First-principles data

| compound | case | functional | remark | result |
|---|---|---|---|---|
| inward diffusion of N at the Ru(0001) surface | 1.7 N atoms/nm², from its most stable site up to 2.15 Å deep to that 2.15 to 4.3 Å deep | RPBE on rescaled rev-vdW-DF2 geometries | - | overall activation barrier Ea (not ZPE-corrected) 2.34 eV |
| (111)-oriented germanium in which every top surface atom carries one H atom | etch step (*Ge)GeH3 + H(g) → *Ge• + GeH4(g) (H• breaking the last Ge-Ge back bond; once the site has reacted with 2 H2), supercell cross-section 1.25 nm² | rev-vdW-DF2//r²SCAN+rVV10 | r2SCAN+rVV10 missed its lab check on barriers; no saddle was found; semilocal DFT tends to lower or remove radicals' barriers | max(E_later − E_earlier) over all pairs of states on the reaction pathway, desorption included 0.27 eV |
| inward migration of atomic boron at the (110) surface of tantalum | B areal density 1.6 nm⁻², from the energetically preferred site in the top 2.15 Å to that 2.15–4.3 Å below the surface | BEEF-vdW on rescaled rev-vdW-DF2 geometries | not checked against measurements | overall activation barrier Ea (not ZPE-corrected) 1.55 eV |
| hydroxylated m-ZrO2(-111) [4.5 bridging OH nm⁻²] | etch step *Zr + *OH + HCl(g) → *Zr-Cl + H2O(g) (HCl turning OH into H2O), 1.33 nm^2 surface supercell | HSE06-D3(BJ)//r²SCAN+rVV10 | not checked against measurements; no saddle was found | largest cumulative energy rise from any state to a later one on the reaction and desorption pathway 1.21 eV |